Calculated properties

HSE06 run on stannite copper zinc tin selenide, Sc-on-Cu substitution, 1 out of 10 finished: calculated ε(lowest unoccupied) − ε(highest occupied) = 0.000 eV
OFR2 run on Ti3Nb13 (Amm2), Ta-on-Nb substitution (site 3 of 7), 1 out of 26 (remark: doubtful: it includes the strain energy of another functional's geometry) finished: substitutional energy = 0.0 eV
PBEsol run on fluorite-type platinum dialuminide (Fm-3m), Sb-on-Pt substitution, 1 out of 16 finished: substitutional energy = 2.3 eV
r2SCAN run on Pt4GaSi (P4/mmm), neutral Si monovacancy, 24-atom supercell finished: mean outward NN displacement Δr around the defect = -0.047 Å, maximum atomic displacement in the host lattice = 0.047 Å
PBEsol run on Ba3Zr2TiO9 (P-3m1) finished: lattice parameter a = 5.807 Å, unit cell dimension c = 7.118 Å
LDA+SOC run on ordered GeSb2Se1.5Te2.5 (R3m) (remark: doubtful: it includes the strain energy of another functional's geometry) finished: formation energy per atom = -0.1 eV per atom
PBEsol run on dithallium tritelluride (Tl2Te3) (C2/c), (010) slab, 12.9 Å thick film finished: CBM depth below vacuum = 4.1 eV
PBEsol run on Sr2Ag3In6 (P-62m) (remark: without LO-TO splitting) finished: maximum zone-center phonon frequency (no LO-TO splitting) = 167 cm-1
r2SCAN run on CuHgO2 (C2/m), (010) slab, 4.5 Å thick film finished: CBM depth below vacuum = 4.9 eV
r2SCAN run on RhPd12Ag3 (P4/mmm), neutral Ag monovacancy (site 1 of 2), 32-atom supercell finished: spin polarization near the Fermi level = -27.09 %, largest local spin magnetic moment μ_spin = 1.365 μB
MS0 run on Sc3SiN, (100) slab, around 9 Å in thickness, indices relative to the ordered structure's axes, outermost Sc exchanged for Ga finished: DOS within ~0.2 eV of E_F = 0.504 states/eV per atom
PBEsol run on CrAl (Imma), (110) slab, 6.1 Å thick film (remark: doubtful) finished: surface energy = 2.5 J/m^2